Simulation summary

Formula, Space group, System, Functional, Remark, Result
InGa7Se11, "P1, #1", -, r2SCAN+rVV10, -, calculated band gap 1.83 eV
HfSn2O6, Pnnm, "temperature: 300, grain: 20, mass of: Sn, mass: 178.5", "Boltzmann equation in PET-MAD, on a structure that the potential relaxed and DFT didn't, with Sn's mass set to 178.5", -, "mean lattice thermal conductivity in grains of 20 nm at 300 K by the Boltzmann equation in a learned potential, with one element's mass changed 8.66 W/(m K)"
Fe5Co2Ni, I4/mmm, -, r2SCAN, -, largest atomic moment 3.04 μB; magnetisation 2.38 T; size of the spin polarisation at Fermi level 56 %; lead of parallel spins over the best other order 192 meV per magnetic atom
TmTh2Pt2AgSn3, P3m1, "temperature: 300, carriers: holes, doping: 19", r2SCAN, -, ratio of the best axis's peak power factor with holes at 300 K by AMSET to the worst axis's at that doping 1.2; peak figure of merit with holes at 300 K for an assumed lattice 1.13
BiAuO2, "P2_1/m, #11", -, DD-RSH-CAM with spin-orbit coupling, -, calculated band gap 2.07 eV
MgZn2O3 (01-12) surface, "R3m, #160", -, r2SCAN, -, surface energy 1.59 J/m²
Sr4Sb2Se, I-42d, "temperature: 300, bands: hse06, carriers: electrons, doping: 19", phonons at Γ and the response to a field (r2SCAN+rVV10), -, "static permittivity, as AMSET was given it 18.2; polar phonon's effective energy 18 meV"
CsTi4Ge4Te4, "Cmmm, #65", -, r2SCAN, -, density 5.54 g/cm³; energy above competing phases 12 meV/atom; cohesive energy 4.12 eV/atom; states at Fermi level 0.37 per eV per atom
Pd2WO4, "C2/c, #15", -, r2SCAN, -, density 8.70 g/cm³; cohesive energy 5.35 eV/atom; states at Fermi level 0.157 per eV per atom
ScIn3S6, "R3, #146", -, HSE06, -, calculated band gap 2.31 eV
Zn3CoS4, "I-42m, #121", -, HSE06, -, calculated band gap 3.16 eV
MnCoAs, "F-43m, #216", -, "a learned potential, quasi-harmonic to first order, on a structure that the potential relaxed and DFT didn't", -, mean linear thermal expansion at 300 K by a learned potential 12.1 10⁻⁶/K; mean linear thermal expansion from 300 to 1000 K by a learned potential 12.9 10⁻⁶/K; mean Grüneisen parameter at 300 K by a learned potential 1.63; thermal pressure coefficient at 300 K by a learned potential 4.37 MPa/K; thermal expansion along a at 300 K by a learned potential 12.1 10⁻⁶/K; thermal expansion along b at 300 K by a learned potential 12.1 10⁻⁶/K
Co4Ge3Sb6Se3 (10-11) surface, "R-3, #148", no spin, r2SCAN, -, surface energy 0.82 J/m²
MgSc6S8, "Fm-3m, #225", -, r2SCAN+rVV10, -, density 3.29 g/cm³; energy above competing phases 15 meV/atom; cohesive energy 5.58 eV/atom; states at Fermi level 0.30 per eV per atom
RhGa8, I4/mcm, (001) surface, r2SCAN, -, surface energy 0.74 J/m²
MgBeSi2C3 (10-10) surface, "P6_3/mmc, #194", -, r2SCAN, -, surface energy 2.04 J/m²
Na2Mo2O7, "Cmce, #64", -, r2SCAN, -, net magnetic moment 0.00 μB per atom
delafossite AgScO2, "R-3m, #166", -, the Bethe-Salpeter equation (on r2SCAN's bands), -, binding energy of the lowest singlet exciton by the Bethe-Salpeter equation 0.332 eV; height of the first bright exciton above the lowest singlet 0.000 meV; separation of the lowest singlet from the first that isn't dark 0.000 meV; total oscillator strength of the first bright exciton 9.84 per nm³; best-polarised oscillator strength of the first bright exciton 14.8 per nm³; height of the lowest singlet exciton above the lowest triplet 77.5 meV
CsSnBi, "P-4m2, #115", -, r2SCAN, -, net magnetic moment 0.00 μB per atom
Be2GaF7, R-3, -, a fit to the RPA's screening (on r2SCAN's bands), -, inverse range of the screening 1.45 Å⁻¹
Rh2VO6, "P4_2/mnm, #136", "double counting: fixed, bands: r2scan, kelvin: 600", r2SCAN+DMFT at 600 K with a fixed double counting, with mostly assumed scattering, paramagnet's electronic thermal conductivity at 600 K by DMFT 3.4 W/(m K)
LiPtRhO4, "Imma, #74", -, r2SCAN, -, formation energy -1.14 eV per atom
Ba3Pd2, "P-3m1, #164", -, r2SCAN, -, shear modulus 7 GPa; Young's modulus 18 GPa
Ta2VW2C2, I4/mmm, -, PBEsol, -, bulk modulus 299 GPa